Computed values

Within r²SCAN, orthorhombic LaMg2Pd (space group Cmcm, no. 63) is found to have an elastic compliance S11 at 0 K of 28.0 1/TPa, an elastic compliance S22 at 0 K of 13.5 1/TPa, an elastic compliance S33 at 0 K of 24.9 1/TPa, an elastic compliance S12 at 0 K of -7.04 1/TPa, an elastic compliance S13 at 0 K of -16.1 1/TPa and an elastic compliance S23 at 0 K of -1.03 1/TPa. chalcopyrite CdSnP2 was studied in r²SCAN+rVV10, where its sum of the elastic compliance constants s11 and s12 at 0 K equals 12.2 1/TPa, its elastic compliance S13 at 0 K equals -7.21 1/TPa and its elastic compliance S33 at 0 K equals 19.5 1/TPa. rhombohedral Gd3ScO6 (space group R-3, no. 148) was studied in r²SCAN, where its sum of the elastic compliance constants s11 and s12 at 0 K equals 4.88 1/TPa, its elastic compliance S13 at 0 K equals -2.93 1/TPa and its elastic compliance S33 at 0 K equals 8.79 1/TPa. φ-Mn3Al10 was studied in r²SCAN, where its sum of the elastic compliance constants s11 and s12 at 0 K equals 4.18 1/TPa, its elastic compliance S13 at 0 K equals -1.22 1/TPa and its elastic compliance S33 at 0 K equals 6.76 1/TPa. CoNiSi4 (space group P4/mmm) was studied in r²SCAN, where its sum of the elastic compliance constants s11 and s12 at 0 K equals 4.33 1/TPa, its elastic compliance S13 at 0 K equals -2.50 1/TPa and its elastic compliance S33 at 0 K equals 6.80 1/TPa. Within r²SCAN, CuAu-I GaAlAs2 is found to have a sum of the elastic compliance constants s11 and s12 at 0 K of 8.25 1/TPa, an elastic compliance S13 at 0 K of -3.70 1/TPa and an elastic compliance S33 at 0 K of 12.0 1/TPa. tetragonal SrNi2P2 (space group I4/mmm, no. 139) was studied in r²SCAN, where its sum of the elastic compliance constants s11 and s12 at 0 K equals 7.80 1/TPa, its elastic compliance S13 at 0 K equals -5.24 1/TPa and its elastic compliance S33 at 0 K equals 18.5 1/TPa. Within r²SCAN+rVV10, 1T-PtS2 (space group P-3m1, no. 164) is found to have a sum of the elastic compliance constants s11 and s12 at 0 K of 4.72 1/TPa, an elastic compliance S13 at 0 K of -5.47 1/TPa and an elastic compliance S33 at 0 K of 56.6 1/TPa. Within r²SCAN, ZrRhP (space group Pnma) is found to have an elastic compliance S11 at 0 K of 4.73 1/TPa, an elastic compliance S22 at 0 K of 4.50 1/TPa, an elastic compliance S33 at 0 K of 3.48 1/TPa, an elastic compliance S12 at 0 K of -1.89 1/TPa, an elastic compliance S13 at 0 K of -0.96 1/TPa and an elastic compliance S23 at 0 K of -1.07 1/TPa. ilmenite-type NiMnO3 was studied in r²SCAN+U, where its sum of the elastic compliance constants s11 and s12 at 0 K equals 2.55 1/TPa, its elastic compliance S13 at 0 K equals -1.06 1/TPa and its elastic compliance S33 at 0 K equals 4.19 1/TPa. Within r²SCAN, rhombohedral CuGeAsSe (space group R3m, no. 160) is found to have a sum of the elastic compliance constants s11 and s12 at 0 K of 7.12 1/TPa, an elastic compliance S13 at 0 K of -2.01 1/TPa and an elastic compliance S33 at 0 K of 8.34 1/TPa. tetragonal Na2PtH4 (space group I4/mmm, no. 139) was studied in r²SCAN, where its sum of the elastic compliance constants s11 and s12 at 0 K equals 18.5 1/TPa, its elastic compliance S13 at 0 K equals -4.10 1/TPa and its elastic compliance S33 at 0 K equals 23.2 1/TPa. hP12-WB2 was studied in r²SCAN, where its sum of the elastic compliance constants s11 and s12 at 0 K equals 1.56 1/TPa, its elastic compliance S13 at 0 K equals -0.43 1/TPa and its elastic compliance S33 at 0 K equals 1.67 1/TPa. wurtzite InN (space group P6_3mc, no. 186) was studied in r²SCAN, where its sum of the elastic compliance constants s11 and s12 at 0 K equals 3.88 1/TPa, its elastic compliance S13 at 0 K equals -1.53 1/TPa and its elastic compliance S33 at 0 K equals 5.67 1/TPa. scheelite-type BaWO4 was studied in r²SCAN, where its sum of the elastic compliance constants s11 and s12 at 0 K equals 9.22 1/TPa, its elastic compliance S13 at 0 K equals -4.72 1/TPa and its elastic compliance S33 at 0 K equals 16.7 1/TPa. orthorhombic Ti3B4 (space group Immm, no. 71) was studied in r²SCAN, where its elastic compliance S11 at 0 K equals 1.76 1/TPa, its elastic compliance S22 at 0 K equals 2.57 1/TPa, its elastic compliance S33 at 0 K equals 2.06 1/TPa, its elastic compliance S12 at 0 K equals -0.36 1/TPa, its elastic compliance S13 at 0 K equals -0.09 1/TPa and its elastic compliance S23 at 0 K equals -0.52 1/TPa. Within r²SCAN, Cu3AsS4 (space group I-42m) is found to have a sum of the elastic compliance constants s11 and s12 at 0 K of 10.8 1/TPa, an elastic compliance S13 at 0 K of -6.60 1/TPa and an elastic compliance S33 at 0 K of 17.5 1/TPa. hexagonal Sc8Te (space group P-62m, no. 189) was studied in r²SCAN, where its sum of the elastic compliance constants s11 and s12 at 0 K equals 7.79 1/TPa, its elastic compliance S13 at 0 K equals -2.16 1/TPa and its elastic compliance S33 at 0 K equals 9.96 1/TPa. Within r²SCAN+rVV10, CdI2-type ZrSe2 is found to have a sum of the elastic compliance constants s11 and s12 at 0 K of 7.28 1/TPa, an elastic compliance S13 at 0 K of -1.72 1/TPa and an elastic compliance S33 at 0 K of 28.1 1/TPa. tetragonal Pb2ZrTiO6 (space group P4mm, no. 99) was studied in r²SCAN, where its sum of the elastic compliance constants s11 and s12 at 0 K equals 5.20 1/TPa, its elastic compliance S13 at 0 K equals -4.23 1/TPa and its elastic compliance S33 at 0 K equals 17.0 1/TPa. Within r²SCAN, tetragonal Ga2GeSe (space group I-42d, no. 122) is found to have a sum of the elastic compliance constants s11 and s12 at 0 K of 10.1 1/TPa, an elastic compliance S13 at 0 K of -4.37 1/TPa and an elastic compliance S33 at 0 K of 14.4 1/TPa. Within r²SCAN, Cu2ZnSnS4 (space group I-42m) is found to have a sum of the elastic compliance constants s11 and s12 at 0 K of 11.2 1/TPa, an elastic compliance S13 at 0 K of -6.88 1/TPa and an elastic compliance S33 at 0 K of 18.3 1/TPa. rhombohedral Ta7Fe6 (space group R-3m, no. 166) was studied in r²SCAN, where its sum of the elastic compliance constants s11 and s12 at 0 K equals 2.44 1/TPa, its elastic compliance S13 at 0 K equals -0.86 1/TPa and its elastic compliance S33 at 0 K equals 3.62 1/TPa. Within r²SCAN, alpha-Ta2C is found to have a sum of the elastic compliance constants s11 and s12 at 0 K of 1.73 1/TPa, an elastic compliance S13 at 0 K of -0.48 1/TPa and an elastic compliance S33 at 0 K of 2.17 1/TPa. hexagonal WMoSe4 (space group P-6m2, no. 187) was studied in r²SCAN+rVV10, where its sum of the elastic compliance constants s11 and s12 at 0 K equals 4.36 1/TPa, its elastic compliance S13 at 0 K equals -1.37 1/TPa and its elastic compliance S33 at 0 K equals 24.5 1/TPa. spherocobaltite (CoCO3) was studied in r²SCAN+U, where its sum of the elastic compliance constants s11 and s12 at 0 K equals 3.50 1/TPa, its elastic compliance S13 at 0 K equals -1.81 1/TPa and its elastic compliance S33 at 0 K equals 8.34 1/TPa. tetragonal Ba3Si4 (space group P4_2/mnm, no. 136) was studied in r²SCAN, where its sum of the elastic compliance constants s11 and s12 at 0 K equals 19.7 1/TPa, its elastic compliance S13 at 0 K equals -9.36 1/TPa and its elastic compliance S33 at 0 K equals 26.7 1/TPa. Within r²SCAN, tetragonal Sn3Ge (space group P-4m2, no. 115) is found to have a sum of the elastic compliance constants s11 and s12 at 0 K of 13.0 1/TPa, an elastic compliance S13 at 0 K of -5.85 1/TPa and an elastic compliance S33 at 0 K of 18.7 1/TPa. Within r²SCAN, trigonal Ti3O (space group P-31c, no. 163) is found to have a sum of the elastic compliance constants s11 and s12 at 0 K of 2.95 1/TPa, an elastic compliance S13 at 0 K of -0.80 1/TPa and an elastic compliance S33 at 0 K of 3.46 1/TPa. rhombohedral Sb2Te3 was studied in r²SCAN+rVV10, where its sum of the elastic compliance constants s11 and s12 at 0 K equals 13.4 1/TPa, its elastic compliance S13 at 0 K equals -7.60 1/TPa and its elastic compliance S33 at 0 K equals 39.1 1/TPa. rhombohedral Li8TaNb7O24 (space group R3, no. 146) was studied in r²SCAN, where its sum of the elastic compliance constants s11 and s12 at 0 K equals 4.52 1/TPa, its elastic compliance S13 at 0 K equals -1.25 1/TPa and its elastic compliance S33 at 0 K equals 4.88 1/TPa. Within r²SCAN, CoRu (space group Pmma) is found to have an elastic compliance S11 at 0 K of 2.44 1/TPa, an elastic compliance S22 at 0 K of 3.83 1/TPa, an elastic compliance S33 at 0 K of 3.15 1/TPa, an elastic compliance S12 at 0 K of -0.86 1/TPa, an elastic compliance S13 at 0 K of -0.34 1/TPa and an elastic compliance S23 at 0 K of -1.44 1/TPa.